Computed values

Within r²SCAN, Cd on the Zn site in Cu$_{6}$Zn [R$\bar{3}$] (1 in 4) is found to have a unit-cell parameter a of 6.799 Å, a length of lattice vector c of 6.266 Å, a ⟨d⟩ from the doped site to its 12 NNs of 2.627 Å and an atomic volume change ΔΩ/Ω$_{0}$ of 2.027 %.
A neutral B vacancy in Ba3Rh7B2 [C2/m] (36-atom cell, from the pure elements) was studied in r²SCAN+D3(BJ)+SOC (remark: doubtful: it includes the strain energy of another functional's geometry), where its E$_{f}$ equals 2.7 eV.
Within GGA-PBEsol, a (110) slab of Ba$_{3}$Rh [Cmcm] (12.2 Å film) is found to have a theoretical energy gap of 0.0 eV.
Ir on the Mg site in MgC$_{2}$ [P4$_{2}$/mnm] (1 in 16) was studied in GGA-PBEsol, where its energy of substitution equals 2.5 eV.
Within TM, IrBi2 intermetallic [C2/m] is found to have a density of electronic states g(E) within roughly 0.2 eV on either side of the Fermi level of 0.502 states/eV per atom.
A neutral Pt vacancy (site 1 of 3) in Ca2HfPt4Ga3 [P-4m2] (30-atom cell, from the pure elements) was studied in PET-OMat-S (machine-learned potential), where its E$_{f}$ equals 1.8 eV.
Nb4InC2Se [P-6m2] was studied in GGA-PBEsol (remark: without LO-TO splitting), where its highest Γ-point phonon frequency equals 649 cm-1.
Within r²SCAN, NaAlSe2 [C2/m] is found to have a unit-cell parameter a of 6.413 Å, a unit-cell parameter b of 13.70 Å and a length of lattice vector c of 6.209 Å.